According to r2SCAN, Pu7O12 (#148) has a DOS at E_F with SOC of 1.09 per eV per atom.